| compound | symmetry | functional | result |
|---|---|---|---|
| quadruple perovskite NaCu3Ru4O12 | - | DFT-r2SCAN | distance between the nearest copper and oxygen atoms 1.90 Å; distance between the nearest ruthenium and oxygen atoms 1.98 Å; distance between the nearest sodium and oxygen atoms 2.64 Å |
| orthorhombic CsGdCdTe3 | Cmcm | r²SCAN+rVV10 | distance between the nearest cadmium and tellurium atoms 2.79 Å; distance between the nearest gadolinium and tellurium atoms 3.14 Å; distance between the nearest cesium and tellurium atoms 3.81 Å |
| monoclinic AgAuP3 | C2/m | DFT-r2SCAN | nearest-neighbour P–P distance 2.19 Å; distance between the nearest gold and phosphorus atoms 2.34 Å; distance between the nearest silver and phosphorus atoms 2.41 Å |
| trigonal Bi4In2S9 | P-3c1 | r²SCAN+rVV10 | distance between the nearest indium and sulfur atoms 2.60 Å; distance between the nearest bismuth and sulfur atoms 2.75 Å |